Computed values

crystal  system  theory  remark  result
low-cristobalite SiO2(101) covered with OCH3 at an areal density of 4.9 nm⁻²  Si atom (in C3H9Si; bonded to 3 C, and to O of the surface) of reacted SiMe3(NMe2) (split into C3H9Si (on O) and C3H9N (with CH3 from the slab, with no bond to the surface)), surface concentration Γ = 0.61 nm⁻²  HSE06 ΔSCF on r2SCAN+rVV10 geometries  not checked against measurements; other products may be lower  Si 2p3/2 core-level shift relative to Si bonded to N and 3 C in gas-phase SiMe3(NMe2) -0.32 eV
hydroxylated (0001) surface of hexagonal La2O3 with 10.0 OH groups per nm²  Si atom (in Cl3Si; bonded to 3 Cl, and to O of the surface) of reacted SiCl4 (split into Cl3Si (on O) and Cl (on La)), surface concentration Γ = 0.83 nm⁻²  r2SCAN ΔSCF on r2SCAN+rVV10 geometries  not checked against measurements; one of several forms of this termination; the surface is metastable, as it has a lower form; other products may be lower; a little less sure, as it converged slowly  Si 2p3/2 XPS peak shift in binding energy, referenced to Si with 4 bonded Cl neighbours in SiCl4 vapour -3.48 eV; final-state effect on the Si 2p3/2 core-electron binding energy shift from Si bonded to 4 Cl in gaseous SiCl4 -0.93 eV
non-crystalline Al2O3 carrying 7.2 fluorine atoms per nm² of surface  Si atom (bonded to 2 N and 2 C) of intact adsorbed SiMe2(NMe2)2, surface concentration Γ = 0.90 nm⁻²  r2SCAN ΔSCF on r2SCAN+rVV10 geometries  not checked against measurements; one small patch, and a learned potential made the glass; the surface is metastable, as it has a lower form  Si 2p3/2 core-electron binding energy shift (ΔCEBE) relative to Si attached to 2 N and 2 C in gaseous (Me2N)2SiMe2 2.53 eV; initial-state part of the Si 2p3/2 shift (relative to Si bonded to 2 N and 2 C in gaseous SiMe2(NMe2)2) 3.31 eV; final-state (screening) part of the Si 2p3/2 shift (relative to Si bonded to 2 N and 2 C in gaseous SiMe2(NMe2)2) -0.78 eV
hydroxylated (0001) surface of wurtzite ZnO with 5.6 bridging OH groups per nm²  Si atom (in H8NSi3; bonded to 2 H and N, and to O of the surface; Si-N 1.76 Å, Si-surface O 1.69 Å) of reacted trisilylamine (split into H8NSi3 (on O and Zn) and H (on Zn)), surface concentration Γ = 0.92 nm⁻²  HSE06 ΔSCF on r2SCAN+rVV10 geometries  not checked against measurements; the slab has an unscreened polarization field; other products may be lower  Si 2p3/2 XPS chemical shift vs. the Si atom bonded to 3 H and N in the free SiH3(NSi2H6) molecule -2.14 eV
F/Si(100)-(2×1) (1 ML, one F per dimer atom)  Si atom (in C6H16NSi; bonded to 2 H and N, and to F of the surface) of reacted SiH3(NiPr2) (split into C6H16FNSi (with F from the slab, with no bond to the surface) and H (on Si)), surface concentration Γ = 0.85 nm⁻²  PBEsol ΔSCF on r2SCAN+rVV10 geometries  not checked against measurements; other products may be lower  Si 2p3/2 XPS chemical shift vs. the Si atom bonded to 3 H and N in the free SiH3(NiPr2) molecule 0.57 eV
hydroxylated m-HfO2(-111) with terminal and bridging OH coverages of 2.3 and 2.3 nm⁻²  Si atom (bonded to 2 C and Cl, and to O of the surface) of intact adsorbed SiMe2Cl2, surface concentration Γ = 0.76 nm⁻²  r2SCAN ΔSCF on r2SCAN+rVV10 geometries  not checked against measurements; partly dissociated, with a bond stretched by over 18%; at best metastable, as a reacted form is lower  core-level Si 2p3/2 binding-energy shift (relative to Si bonded to 2 C and 2 Cl in gaseous SiMe2Cl2) -0.88 eV; initial-state part of the Si 2p3/2 shift (relative to Si bonded to 2 C and 2 Cl in gaseous SiMe2Cl2) 0.22 eV; final-state (screening) part of the Si 2p3/2 shift (relative to Si bonded to 2 C and 2 Cl in gaseous SiMe2Cl2) -1.10 eV
clean C54 TiSi2(001) surface  Si atom (bonded to 4 O, and to Si of the surface) of intact adsorbed Si(OEt)4, surface concentration Γ = 0.64 nm⁻²  RPBE ΔSCF on r2SCAN+rVV10 geometries  not checked against measurements; the thin slab distorts; the surface is metastable, as it has a lower form  core-level Si 2p3/2 binding-energy shift (relative to Si bonded to 4 O in gaseous Si(OEt)4, after adding the adsorbate-free surface's work function) -2.09 eV
monoclinic ZrO2(-111) hydroxylated to 4.5 bridged OH groups/nm²  Si atom (bonded to 3 H and Si) of intact adsorbed Si2H6, surface concentration Γ = 0.75 nm⁻²  r2SCAN ΔSCF on r2SCAN+rVV10 geometries  not checked against measurements; a bond of the surface opens  Si 2p3/2 CLS vs. the Si site with 3 H and one Si as bonded neighbors in gas-phase Si2H6 -2.38 eV; initial-state Si 2p3/2 CLS vs. Si with 3 H and one Si as nearest neighbors in Si2H6 vapor -0.84 eV; core-hole screening contribution to the Si 2p3/2 binding energy shift with respect to Si bound to 3 H and another Si in gaseous Si2H6 -1.54 eV